First-principles data

Si on Hf's site next to interstitial H in HfSiO4 in I41/amd (charge +2, spin 1/2, about C1 symmetry, nucleus: Hf with 8 O at 2.05 to 2.56 Å, 2.15 Å from the atom with the most spin) was studied in HSE06, where its local spin population from Voronoi analysis equals -0.012 electrons, its integrated p spin density inside the atomic PAW sphere equals -0.001 electrons and its Nd↑ − Nd↓ in the atom's PAW sphere equals -0.011 electrons.
Within HSE06, a pair made of a platinum substitutional and a selenium substitutional in diamond cubic silicon in No. 227 (charge 0, spin 1, about C3v symmetry, nucleus: Si with 1 Pt at 2.32 Å and 3 Si at 2.34 to 2.36 Å, 2.32 Å from the atom with the most spin, mean of 3 alike) (remark: the ground state is unsure; sensitive to the k-mesh) is found to have a local spin population from Voronoi analysis of 0.208 electrons, a s-orbital spin population in the atom's PAW sphere of 0.014 electrons, an integrated p spin density inside the atomic PAW sphere of 0.059 electrons and a Nd↑ − Nd↓ in the atom's PAW sphere of 0.006 electrons.
Within DD-PBE0 on HSE06 geometries, technetium replacing silicon in zinc-blende Si₀.₅Ge₀.₅ (an ordered alloy, charge 0, spin 1/2, about D2d symmetry, nucleus: Si with 4 Ge at 2.40 to 2.41 Å, 3.93 Å from the atom with the most spin, mean of 8 alike) is found to have a local spin population from Voronoi analysis of 0.002 electrons.
A pair made of silicon on the carbon site and vanadium replacing silicon in 4H-silicon carbide in No. 186 (4H polytype, charge -1, spin 1, on the quasi-cubic site of C and the quasi-cubic site of Si, about C3v symmetry, nucleus: Si with 4 C at 1.83 to 1.94 Å and 1 V at 2.64 Å, 2.64 Å from the atom with the most spin, mean of 3 alike) was studied in HSE06, where its local spin population from Voronoi analysis equals 0.024 electrons, its s-orbital spin population in the atom's PAW sphere equals 0.002 electrons, its integrated p spin density inside the atomic PAW sphere equals -0.003 electrons and its Nd↑ − Nd↓ in the atom's PAW sphere equals 0.010 electrons.
Within HSE06, hafnium replacing gallium in cubic gallium arsenide (charge 0, spin 1/2, about D2 symmetry, nucleus: Ga with 4 As at 2.44 to 2.46 Å, 4.07 Å from the atom with the most spin, mean of 4 alike) is found to have a local spin population from Voronoi analysis of 0.021 electrons, a s-orbital spin population in the atom's PAW sphere of 0.013 electrons and an integrated p spin density inside the atomic PAW sphere of 0.009 electrons.
Within r2SCAN on HSE06 geometries, yttrium replacing zirconium in m-zirconium dioxide (charge +1, spin 1, about C1 symmetry, nucleus: Zr with 7 O at 2.09 to 2.17 Å, 2.17 Å from the atom with the most spin) (remark: a lower, rearranged state exists) is found to have a local spin population from Voronoi analysis of -0.032 electrons.
A pair made of nitrogen replacing oxygen and silicon replacing lanthanum in hexagonal lanthana in No. 164 (charge -1, spin 1/2, on the O site with 4 La at a mean 2.39 Å, about C1 symmetry, nucleus: La with 7 O at 2.41 to 2.94 Å, with the most spin) was studied in r2SCAN on HSE06 geometries (remark: this charge is never the stable one; the cell is far too small for this state), where its local spin population from Voronoi analysis equals 0.131 electrons.
A pair made of gallium replacing tin and zinc replacing tin in cassiterite (tin dioxide) (charge -2, spin 1/2, about Cs symmetry, nucleus: Sn with 6 O at 1.99 to 2.14 Å, 2.14 Å from the atom with the most spin) was studied in PBEsol on HSE06 geometries, where its local spin population from Voronoi analysis equals -0.006 electrons.
Within DD-PBE0 on HSE06 geometries, lutetium replacing hafnium in ferroelectric orthorhombic hafnia (charge 0, spin 1/2, about C1 symmetry, nucleus: Lu with 7 O at 2.13 to 2.43 Å, part of the defect, 4.66 Å from the atom with the most spin) (remark: a lower, rearranged state exists; the defect's images may have set the spin's place; the electron may be partly the host's own) is found to have a local spin population from Voronoi analysis of 0.006 electrons.
Cobalt replacing titanium in anatase (titanium dioxide) (charge +2, spin 3/2, about C1 symmetry, nucleus: Co with 6 O at 1.76 to 1.93 Å, part of the defect and with the most spin) was studied in r2SCAN on HSE06 geometries (remark: a lower, rearranged state exists), where its local spin population from Voronoi analysis equals 1.077 electrons.
Within r2SCAN on HSE06 geometries, a pair made of carbon replacing oxygen and the lithium interstitial in low quartz (silica) (charge 0, spin 1/2, about C1 symmetry, nucleus: Si with 3 O at 1.61 to 1.62 Å and 1 C at 1.83 Å, 1.83 Å from the atom with the most spin) is found to have a local spin population from Voronoi analysis of 0.011 electrons.
Within DD-PBE0 on HSE06 geometries, a pair made of phosphorus replacing silicon and phosphorus replacing silicon in sinoite (disilicon dinitride oxide) (charge -1, spin 1/2, about C1 symmetry, nucleus: P with 1 O at 1.62 Å and 1 N at 1.73 Å, part of the defect and with the most spin) (remark: this charge is never the stable one) is found to have a local spin population from Voronoi analysis of 0.690 electrons.
Within DD-PBE0 on HSE06 geometries, a pair made of hafnium replacing silicon and silicon on the nitrogen site in β-silicon nitride (charge 0, spin 1/2, on the N site with 3 Si at a mean 1.74 Å, about C1 symmetry, nucleus: Si with 3 N at 1.74 to 1.76 Å and 1 Si at 2.35 Å, 2.35 Å from the atom with the most spin) is found to have a local spin population from Voronoi analysis of 0.014 electrons.
A pair made of fluorine replacing oxygen and the zirconium vacancy in zirconium silicate in No. 141 (charge 0, spin 1/2, about C1 symmetry, nucleus: O with 1 Si at 1.61 Å and 2 Zr at 2.14 to 2.28 Å, 2.71 Å from the atom with the most spin) was studied in r2SCAN on HSE06 geometries (remark: this charge is never the stable one), where its local spin population from Voronoi analysis equals 0.031 electrons.
Within DD-PBE0 on HSE06 geometries, a pair made of magnesium replacing hafnium and tungsten replacing hafnium in ordered Hf₀.₅Zr₀.₅O₂ in No. 7 (polar orthorhombic phase, Hf and Zr in alternate (001) planes, charge -2, spin 1, about C1 symmetry, nucleus: Hf with 7 O at 2.05 to 2.25 Å, 3.53 Å from the atom with the most spin) is found to have a local spin population from Voronoi analysis of 0.003 electrons.
Gallium replacing phosphorus in cubic indium phosphide in No. 216 (charge +3, spin 1/2, about Cs symmetry, nucleus: P with 4 In at 2.54 to 2.56 Å, 7.23 Å from the atom with the most spin, mean of 2 alike) was studied in PBEsol on HSE06 geometries (remark: this charge is never the stable one), where its local spin population from Voronoi analysis equals 0.018 electrons.